HSEsol run on trigonal TiTa2Si3C6 (space group P3m1, no. 156) finished: volume = 11.8 Å³/atom
r2SCAN run on rhombohedral In7Te10 (space group R32, no. 155) finished: electron effective mass = 0.19 m_e